| Compound | Case | Theory | Remark | Log10 of the forward rate constant in s⁻¹ (200 °C) | Log10 of the forward rate constant in s⁻¹ (300 °C) | Log10 of the forward rate constant in s⁻¹ (400 °C) |
|---|---|---|---|---|---|---|
| N(CH₃)₃ release from AlH₃(N(CH₃)₃)* on Ir(111) precovered with 6.8 Cl per nm², leaving AlH₃* and N(CH₃)₃* | supercell area of 1.03 nm² | harmonic transition-state theory on r2SCAN+rVV10//rev-vdW-DF2 | the same calculation in rev-vdW-DF2 missed its lab check on clean surfaces' barriers; an adsorbed state may be short-lived; it may split as it lands; only an estimate, as no saddle converged; may be too fast, as any rise to the separated fragments isn't counted | -9.1 | -4.9 | -2.0 |